Computed values

Compound; Symmetry; Case; Functional; Result; measured
W3Pt; Pm-3n; -; r2SCAN meta-GGA; "mass density 19.67 g cm⁻³; ⟨dNN⟩ 2.581 Å; unit-cell parameter a 5.014 Å; average of the 14 shortest interatomic distances from the W site 2.913 Å"; -
TlGeTe3; P-31m; -; r2SCAN+rVV10; "mass density 6.836 g cm⁻³; ⟨dNN⟩ 2.657 Å; unit-cell parameter a 7.258 Å; lattice parameter c 7.027 Å; average of the 6 shortest interatomic distances from the Tl site 3.127 Å"; -
HfCo3Si4; Pm; -; DFT (PBEsol); "mass density 7.340 g cm⁻³; ⟨dNN⟩ 2.323 Å; unit-cell parameter a 5.096 Å; cell length b 3.224 Å; lattice parameter c 6.691 Å; conventional-cell β 105.8 degrees"; -
NiAuIn3; P2/m; -; r2SCAN meta-GGA; "mass density 9.972 g cm⁻³; ⟨dNN⟩ 2.729 Å; unit-cell parameter a 5.549 Å; cell length b 4.510 Å; lattice parameter c 7.993 Å; conventional-cell β 92.18 degrees"; -
BaAg2SiS3Se; P2_1; -; HSE06 hybrid DFT; "mass density 4.793 g cm⁻³; ⟨dNN⟩ 2.403 Å; unit-cell parameter a 6.846 Å; cell length b 6.837 Å; lattice parameter c 8.236 Å; conventional-cell β 90.53 degrees"; -
Mn2Pt3Al; P4mm; -; DFT (PBEsol); "mass density 13.79 g cm⁻³; ⟨dNN⟩ 2.580 Å; unit-cell parameter a 3.265 Å; lattice parameter c 8.155 Å; average of the 10 shortest interatomic distances from the Pt site 2.698 Å"; -
Y3TiSn2N2; P3m1; -; r2SCAN meta-GGA; "mass density 6.332 g cm⁻³; ⟨dNN⟩ 2.525 Å; unit-cell parameter a 3.430 Å; lattice parameter c 14.93 Å; average of the 3 shortest interatomic distances from the Y site 2.394 Å"; -
Ni2Ge; P6_3/mmc; -; r2SCAN meta-GGA; "mass density 9.134 g cm⁻³; ⟨dNN⟩ 2.371 Å; unit-cell parameter a 3.980 Å; lattice parameter c 5.035 Å; mean radius of the first coordination shell around the nickel site 2.565 Å"; a = 3.95, c = 5.04 Å (NiAs type)
Al3BP4; R3m; -; HSE06 hybrid DFT; "mass density 2.452 g cm⁻³; ⟨dNN⟩ 2.215 Å; unit-cell parameter a 3.704 Å; lattice parameter c 36.87 Å; mean radius of the first coordination shell around the phosphorus site 2.276 Å"; -
Hf2WPt; P4/mmm; -; r2SCAN meta-GGA; "mass density 16.87 g cm⁻³; ⟨dNN⟩ 2.859 Å; unit-cell parameter a 3.337 Å; lattice parameter c 6.503 Å; average of the 8 shortest interatomic distances from the W site 2.853 Å"; -
Mg3MoO6; C2/m; -; HSE06 hybrid DFT; "mass density 4.168 g cm⁻³; ⟨dNN⟩ 1.927 Å; unit-cell parameter a 9.204 Å; cell length b 5.404 Å; lattice parameter c 5.025 Å; conventional-cell β 122.4 degrees"; -
B2 LuZn; Pm-3m; -0.8% biaxial strain in the (001) plane; r2SCAN meta-GGA; "mass density 9.648 g cm⁻³; ⟨dNN⟩ 2.995 Å; shortest Zn–neighbor distance in the first coordination shell 2.995 Å; distance from zinc to the furthest atom in its first coordination sphere 2.995 Å; strain perpendicular to the (001) plane 0.897 %"; -